TaSi2C3 (space group I-4m2), (100) surface, 4.8 Å film / r2SCAN / DOS within ~0.2 eV of E_F 0.363 states/eV per atom
Al3B2P4As (space group Cm), In substituting for Al (next to 1 As and 3 P), 1 in 21 / PET-MAD-S 1.6 (machine-learned potential) / ΔE_sub 1.01 eV
PdAl2 (space group Pnma), Ga substituting for Al (10-fold site), 1 in 16 / MS-B86bl / DOS within ~0.4 eV of E_F 0.214 states/eV per atom
tetragonal SrMoNiP₂ (space group I4̄m2), V_Ni[0], 25-atom cell / r2SCAN / DOS within ~0.4 eV of E_F 0.465 states/eV per atom
YAP (YAlO₃), Pd_Al, 1 in 8 / HISS (remark: doubtful) / calculated largest gap near E_F 3.324 eV
D022 TaAl₃, Be_Al (site 1 of 2), 6.67% Be / r2SCAN / unit-cell parameter a 3.804 Å / c 8.513 Å / average distance from the dopant site to its 12 nearest neighbors 2.769 Å / relative change in volume per atom -1.560 %
Ti2Cu3Al (space group Cmmm) / PBEsol / net spin moment 0.21 μB/atom
hexagonal YbZnSn (space group P6₃mc) / r2SCAN+rVV10 / formation energy per atom -0.64 eV per atom
Cd4HgSe5 (space group I-4m2), (100) surface, 8.6 Å film / LDA / electron affinity χ 4.79 eV
Ag2SnSe3 (space group Fdd2), neutral Se vacancy (site 1 of 3), 24-atom cell, from the pure elements / BLYP+D3(BJ) (remark: doubtful: it includes the strain energy of another functional's geometry) / energy of formation 1.57 eV
Zr2Sb (space group I4/mmm), (100) surface, 4.1 Å film / PBEsol / surface formation energy 1.66 J m-2
orthorhombic Cd₂HgS₂Se (space group Imm2) / r2SCAN+D3(BJ) / average volume per atom 26.3 A^3/atom
tetragonal Pu₂Ni₂Sn (space group P4/mbm), (100) face, 7.0 Å film / PBEsol (remark: not the ground state) / net spin moment 2.12 μB/atom
HfTi2VSe8, P substituting for Se (next to 1 Hf and 2 Ti) in a sheet, 1 in 16 / N12 (remark: doubtful) / work function Φ 5.16 eV
orthorhombic CuFe₂S₃ (space group Pnma), (010) face, 14.4 Å film / PBEsol (remark: doubtful: this method may have relaxed the cell to another structure than the given one) / work function Φ 5.18 eV
tetragonal Y₂ZrAs₃ (space group I4/mmm), (110) face, 5.6 Å film / r2SCAN / work function Φ 3.45 eV
tetragonal Ta₄Cr₃WN₄ (space group I4mm) / MACE-MPA-0 (machine-learned potential) / bulk elastic modulus 278 GPa
monoclinic Ru₄Ni₃ (space group C2/m) / PBEsol / average volume per atom 12.1 A^3/atom
monoclinic CaAl₂O₄ (space group P2₁/m), Sc_Ca, 1 in 4 / r2SCAN+D3(BJ)-ATM / ΔE_sub 1.68 eV
orthorhombic TaPbSe₂ (space group Cmcm) / rev-vdW-DF2 / DOS within ~0.4 eV of E_F 0.407 states/eV per atom
monoclinic NiCuS₄ (space group C2/c) / r2SCAN+rVV10 / formation energy per atom -0.26 eV per atom
rhombohedral InAl₃P₂Sb₂ (space group R3m), (112̄0) face, 10.5 Å film / PBEsol / surface formation energy 0.61 J m-2
monoclinic Ta₆Ru₅Rh (space group C2/m), (100) face, 18.7 Å film / r2SCAN / DOS within ~0.2 eV of E_F 0.747 states/eV per atom
trigonal WCuAl (space group P3₁12) / SevenNet-l3i5 (machine-learned potential) / average volume per atom 14.4 A^3/atom